{"formula": "thermal ALD of RhAl on Al/Rh-terminated RhAl(110) from RhCp(CO)2, then AlH3(N(CH3)3)", "case": "doses: 10 Pa for 2 s then 100 Pa for 10 s, with 5 s purges", "xc": "a mean-field microkinetic model on rev-vdW-DF2 (worse than guessing on published processes)", "remark": "this model missed its lab check; the model has no sink for the precursor's carbon, so any that stays limits growth; by-products leave only because the model's crowding weakens their binding; the cycles deposit an excess of the co-reactant's metal, off the film's composition, with solid C favoured; the amount may depend on the film's assumed reach; the co-reactant alone keeps depositing its own metal", "net Al deposition per ALD cycle at 200 °C [atoms/nm²]": 18000, "net Rh deposition per ALD cycle at 200 °C [atoms/nm²]": 9.2, "net Al deposition per ALD cycle at 300 °C [atoms/nm²]": 1.4e+06, "net Rh deposition per ALD cycle at 300 °C [atoms/nm²]": 8.2, "net Al deposition per ALD cycle at 400 °C [atoms/nm²]": 1.1e+07, "net Rh deposition per ALD cycle at 400 °C [atoms/nm²]": 11}
{"formula": "thermal ALD of CuAl2 on Al-terminated θ-CuAl2(001) from Cu(hfac)(vtms), then Al(CH3)3, then H2", "case": "doses: 10 Pa for 2 s then 100 Pa for 10 s then 100 Pa for 10 s, with 5 s purges, hfac: hexafluoroacetylacetonate, vtms: vinyltrimethylsilane, SiC5H12", "xc": "a mean-field microkinetic model on RPBE//rev-vdW-DF2 (worse than guessing on published processes)", "remark": "this model missed its lab check; the model has no sink for the precursor's carbon, so any that stays limits growth; saturation is unsure, as dense layers rebuild the surface; the cycles deposit an excess of the co-reactant's metal, with solid Al2O3 favoured; the co-reactant alone keeps depositing its own metal; not yet steady", "net Al deposition per ALD cycle at 400 °C [atoms/nm²]": 2.2, "net Cu deposition per ALD cycle at 400 °C [atoms/nm²]": 0.011}
{"formula": "RuAl growth by thermal ALD on the aluminum-terminated (100) surface of RuAl with RuO4 as the first precursor and AlH3(N(CH3)3) as the second", "case": "doses: 10 Pa for 2 s then 100 Pa for 10 s, with 5 s purges", "xc": "a mean-field microkinetic model on RPBE//rev-vdW-DF2 (worse than guessing on published processes)", "remark": "this model missed its lab check; saturation is unsure, as dense layers rebuild the surface; growth, off the film's composition; the amount may depend on the film's assumed reach; the co-reactant alone keeps depositing its own metal", "net Al deposition per ALD cycle at 200 °C [atoms/nm²]": 24, "net Ru deposition per ALD cycle at 200 °C [atoms/nm²]": 3.0}
{"formula": "thermal ALD of NiAl on Al/Ni-terminated NiAl(110) from NiCp(NO), then Al(CH3)2Cl, then H2", "case": "doses: 10 Pa for 2 s then 100 Pa for 10 s then 100 Pa for 10 s, with 5 s purges", "xc": "a mean-field microkinetic model on optB88-vdW//rev-vdW-DF2 (worse than guessing on published processes)", "remark": "this model missed its lab check; the model has no sink for the precursor's carbon, so any that stays limits growth; saturation is unsure, as dense layers rebuild the surface; no growth of NiAl, with solid AlN favoured; that may be false, as this functional puts deposition too far uphill; not yet steady", "net Al deposition per ALD cycle at 200 °C [atoms/nm²]": 0.00, "net Ni deposition per ALD cycle at 200 °C [atoms/nm²]": 0.00, "net Al deposition per ALD cycle at 300 °C [atoms/nm²]": 0.051, "net Ni deposition per ALD cycle at 300 °C [atoms/nm²]": 0.034}
{"formula": "thermal ALD process for IrAl with IrF6 as the first precursor and Al(C2H5)3 as the second reactant on Al- and Ir-co-terminated IrAl(110)", "case": "doses: 10 Pa for 2 s then 100 Pa for 10 s, with 5 s purges", "xc": "a mean-field microkinetic model on r²SCAN+rVV10//rev-vdW-DF2 (worse than guessing on published processes)", "remark": "this model missed its lab check; saturation is unsure, as dense layers rebuild the surface; no growth of IrAl, with solid AlF3 favoured; that may be false, as this functional puts deposition too far uphill; the co-reactant alone keeps depositing its own metal", "net Al deposition per ALD cycle at 400 °C [atoms/nm²]": 0.00, "net Ir deposition per ALD cycle at 400 °C [atoms/nm²]": 0.00}
{"formula": "thermal atomic layer deposition of TiAl on the Al-terminated (110) surface of γ-TiAl by sequential exposure to TiI4 and AlH(CH3)2", "case": "doses: 10 Pa for 2 s then 100 Pa for 10 s, with 5 s purges", "xc": "a mean-field microkinetic model on r²SCAN+rVV10//rev-vdW-DF2 (worse than guessing on published processes)", "remark": "this model missed its lab check; some by-products' volatility is assumed; saturation is unsure, as dense layers rebuild the surface; the slab's lower magnetic state isn't used; growth, off the film's composition, with solid Al4C3 favoured; the co-reactant alone keeps depositing its own metal", "net Al deposition per ALD cycle at 300 °C [atoms/nm²]": 18, "net Ti deposition per ALD cycle at 300 °C [atoms/nm²]": 4.0}
{"formula": "thermal atomic layer deposition of Al3Ti from TiBr4, followed by AlCl3 and then H2, on the Al-terminated Al3Ti(110) surface", "case": "doses: 10 Pa for 2 s then 100 Pa for 10 s then 100 Pa for 10 s, with 5 s purges", "xc": "a mean-field microkinetic model on optB88-vdW//rev-vdW-DF2 (worse than guessing on published processes)", "remark": "this model missed its lab check; saturation is unsure, as dense layers rebuild the surface; etching; that may be false, as this functional puts deposition too far uphill; the amount may depend on the film's assumed reach", "net Al deposition per ALD cycle at 300 °C [atoms/nm²]": -11, "net Ti deposition per ALD cycle at 300 °C [atoms/nm²]": -3.5, "net Al deposition per ALD cycle at 400 °C [atoms/nm²]": -11, "net Ti deposition per ALD cycle at 400 °C [atoms/nm²]": -3.8}